{"compound": "scandium(III) oxide", "space_group": "R-3c, rhombohedral", "system": "vanadium dopant on a scandium site", "method": "the study of a defect (r2SCAN, against HSE06's band edges)", "defect formation energy E_f (E_F at midgap, most favorable chemical potentials) [eV]": 0.42}
{"compound": "In7GaAs8", "space_group": "F-43m, cubic", "method": "HSE06+D3", "calculated energy band gap [eV]": 0.59}
{"compound": "PrNi5Sn", "space_group": "P63/mmc", "system": "(10-13) surface", "method": "DFT (r2SCAN)", "surface energy per unit area [J/m2]": 1.66}
{"compound": "CdBeGe2N4", "space_group": "I-4, tetragonal", "system": "(100) face", "method": "DFT (r2SCAN)", "surface energy per unit area [J/m2]": 1.78}
{"compound": "Sr4ZrN4", "space_group": "P-1, triclinic", "method": "r2SCAN+rVV10", "net magnetization [μB per atom]": 0.00}
{"compound": "CaGaAlSe4", "space_group": "P4/nbm, tetragonal", "method": "DFT (r2SCAN)", "volumetric mass density [g/cc]": 4.25, "formation energy ΔE_cp relative to the most competing phases [meV/atom]": 14, "cohesive energy [eV/atom]": 3.94}
{"compound": "HgCd3Se4", "space_group": "P-43m", "method": "r2SCAN+rVV10", "volumetric mass density [g/cc]": 6.21, "formation energy ΔE_cp relative to the most competing phases [meV/atom]": 9, "cohesive energy [eV/atom]": 2.54}
{"compound": "hcp Fe", "space_group": "P63/mmc", "system": "interstitial H", "method": "DFT (r2SCAN)", "binding energy of a single interstitial H atom [eV]": 0.79, "relaxation volume Ω_rel of an interstitial hydrogen atom [Å^3]": 1.4, "change in total magnetic moment of the cell on adding one H atom [Bohr magnetons]": -0.51}